DFT results

Formula  Symmetry  Case  Theory  Remark  Result
wurtzite GaN (0001) slab model (space group P63mc, 6 cation layers, no substrate)  -  (2×2) surface cell, NH2⁻ on the positive face and H⁺ on the negative face, 3 of each added per 35 Å²  one-shot HSE06 on r2SCAN+rVV10 orbitals and geometries  not checked against measurements  specific surface energy (mean of both faces, relative to the crystal and free NH3 at 0 K) 0.47 J/m²; total energy referenced to the bulk P63mc wurtzite crystal and isolated NH3 molecules (T = 0 K) 85.6 meV per cation
a free-standing (100) film of 6 cation layers cut from β (C2/m) Ga2O3  -  indexed on a 12.2 × 3.0 × 5.8 Å cell, at -2% biaxial strain, bare  r2SCAN on r2SCAN+rVV10 geometries  not checked against measurements  specific surface energy (mean of both faces, relative to the equally strained crystal) 0.60 J/m²; energy relative to the bulk β (C2/m) phase without strain 126.8 meV per cation; energy of the equally strained crystal that it was cut from relative to the bulk β (C2/m) phase without strain 20.6 meV per cation; abs. face-to-face vacuum-level offset 0.00 eV
RhSi  Pnma, no. 62  (1 0 1) slab, outer planes as cut: Rh2/Rh2/Si/Si at depths of 0.0/1.7/1.9/2.4 Å, axes: 5.6 × 3.1 × 6.4 Å  optB88-vdW//rev-vdW-DF2  not checked against measurements  specific surface energy (at mid-range chemical potentials) 3.81 J/m²
substrate-free Hf0.5Zr0.5O2 film with a thickness of 8 cation layers, cut parallel to the (011) plane of the polar Pca21 crystal  -  polarization along c, alternating Hf and Zr planes, 1 F⁻ adsorbed on the positive surface and as many H⁺ on the negative surface per 37 Å² cell  PBEsol on r2SCAN+rVV10 geometries  not checked against measurements  specific surface energy (mean of both faces, relative to the crystal and free HF at 0 K) 0.97 J/m²; energy with respect to the bulk monoclinic (P21/c) phase and isolated HF at 0 K 338.0 meV per cation; energy of the parent bulk crystal relative to the bulk monoclinic (P21/c) phase 55.2 meV per cation
NiSi  Pnma, no. 62  (1 1 1) slab, outer planes as cut: Ni/Si/Ni/Ni at depths of 0.0/0.2/1.0/1.2 Å, axes: 5.2 × 3.4 × 5.6 Å  optB88-vdW//rev-vdW-DF2  not checked against measurements; the surface reconstructs far from this termination  specific surface energy (at mid-range chemical potentials) 2.36 J/m²
isolated slab with 8 metal-atom layers built from bulk Fm-3m HfO2 in the (100) orientation  -  adsorbates: none, symmetry: constrained  one-shot HSE06 on r2SCAN+rVV10 orbitals and geometries  not checked against measurements; keeps its phase only while its symmetry is held  specific surface energy (mean of both faces) 2.52 J/m²; E − E(bulk monoclinic P21/c) 737.6 meV per cation
free-standing (100)-cut membrane of rutile-structured SnO2 (P42/mnm) comprising 6 cationic layers  -  in-plane lattice: relaxed, reference area: as cut, surfaces: bare  one-shot HSE06 on r2SCAN+rVV10 orbitals and geometries  not checked against measurements  specific surface energy (mean of both faces) 1.28 J/m²; total energy minus that of the bulk rutile (P42/mnm) phase 404.0 meV per cation
substrate-free ZrO2 film with a thickness of 8 cation layers, cut parallel to the (111) plane of the polar Pca21 crystal  -  P along c, 1 F⁻ adsorbed on the P+ surface and 1 F substituting for O on the P− surface per 46 Å²  LDA on r2SCAN+rVV10 geometries  not checked against measurements  specific surface energy (mean of both faces, relative to the crystal and free HF and H2O at 0 K) 0.96 J/m²; E − E_ref (ref.: bulk monoclinic P21/c with isolated HF and H2O at 0 K) 210.7 meV per cation; energy of the parent bulk crystal relative to the bulk monoclinic (P21/c) phase 40.1 meV per cation; E(modified film + released H2O) − E(bare film + consumed HF), per pair of charges added to the faces -3.834 eV; vacuum level difference between the polar faces (positive minus negative) 0.23 eV